DFT results

* NaCaNi$_2$H$_6$ (sodium calcium nickel hydride) [Fm$\bar{3}$m]: GGA-PBEsol elastic shear modulus 63 GPa, elastic modulus 155 GPa
* Rb2YScS4 [R-3m]: r²SCAN elastic shear modulus 30 GPa, elastic modulus 76 GPa
* LiBa$_2$InTe$_3$ (lithium barium indium telluride) [P$\bar{3}$m1]: r2SCAN+rVV10 volume per atom 36 Å³ per atom
* In$_3$AsTe$_3$ [Pmm2]: HSE computed minimum direct band gap 0.47 eV
* BiInSe$_2$ (bismuth indium selenide) [R$\bar{3}$m]: r2SCAN+rVV10 bulk modulus B 41 GPa
* ilmenite-type TiSnO3 [R-3]: TASK computed offset of the lowest direct gap above the band gap from the TASK meta-GGA 0.29 eV
* intermetallic Mg$_2$RhAg(331) surface [Fm$\bar{3}$m]: GGA-PBEsol electron work function 4.0 eV
* Ta3NbMo2C2N4 [Pm]: r²SCAN crystal density 11.06 g/cm³, decomposition energy (negative if stable) 94 meV atom⁻¹, cohesive energy E$_c$ 7.19 eV atom⁻¹, N(E$_F$) 0.18 per eV per atom
* Ba$_2$OSe [P4/nmm]: r2SCAN+rVV10 crystal density 5.28 g/cm³, decomposition energy (negative if stable) 29 meV atom⁻¹, cohesive energy E$_c$ 5.08 eV atom⁻¹
* Zn$_2$AsP [Pca2$_1$]: HSE volume per atom 19 Å³ per atom
* La$_2$W$_2$O$_9$ (lanthanum tungsten oxide) [I2$_1$3]: HSE computed minimum direct band gap 4.67 eV, computed band-gap energy (incl. SOC) 4.48 eV
* InSbS [Pnma]: HSE06+D3 (remark: relaxed again to a volume 8% smaller than its try's, with a line 87% as strong at 191 cm⁻¹) ν (strongest IR line, HSE06) 266 cm^-1